DFT results

When LaRhGe [No. 129] is calculated with r2SCAN, the formation energy per atom is -0.93 eV atom⁻¹. We ran r2SCAN on RbBa3(N3)Te3 [No. 10] and found that its average volume per atom is 35.6 Å^3/atom. When LuCu2InO4 [No. 58] is calculated with r2SCAN, the formation energy per atom is -1.93 eV atom⁻¹. When aluminum-doped 4H-SiC with a doping concentration of 10^20 cm⁻³, grown at 1800 °C and anion share 0.8 is calculated with our DFT code (r2SCAN) (remark: in holes, at the solubility limit), the log10 of the doping limit in cm⁻³ is 19.90. When Hg in Al14Ga20In2N36 is calculated with VASP (HSE06 on PBE+U geometries), the hole capture barrier is 0.584 eV and the radiative electron trapping coefficient is 0.296 10⁻¹³ cm³/s. When the Si dopant in Al30Ga16B2N48 under an applied strain of −1.5% is calculated with HSE (32% exact exchange), the ΔE vs. unstrained binaries is 111 meV per cation. We ran r2SCAN on Rb4SnO4 [P-1] and found that its crystal density is 4.29 g/cm³, its signed distance to the hull of all other phases (positive above) is -77 meV per atom and its cohesive energy per atom is 3.58 eV atom⁻¹. We ran r2SCAN+rVV10 on CaLuO(BO3) [No. 62] and found that its average volume per atom is 12.2 Å^3/atom. We ran RPBE on the (001) surface of Rh2Ir2Be3 [I4/mmm] and found that its dissociative adsorption barrier of gas-phase N2 (RPBE) is 1.30 eV, its activation barrier E_a for N2(ads) dissociation calculated with the RPBE functional is 1.79 eV, its RPBE transition-state energy for N2 dissociation is 1.30 eV, its RPBE E_ads(N2, molecular) is -0.49 eV and its RPBE dissociative adsorption energy of N2 (adjacent fragments) is 1.00 eV. We ran our DFT code (r2SCAN) on the Ag(100)/MgO/NiO stack strained by −2% and found that its φ is 3.81 eV, its energy of ordering is 115 meV, its stress–thickness product σ_f·t_f is -1.01 N/m and its separation work is 0.557 J m-2. We ran r2SCAN+rVV10 on Ta2SiO7 [C2] and found that its formation energy per atom is -3.07 eV atom⁻¹. We ran PBE surface energies in the Wulff construction on AgZn (B2) (Zn richness: 0.32) and found that its fraction of the surface made up of the dominant crystal faces is 63.7 %.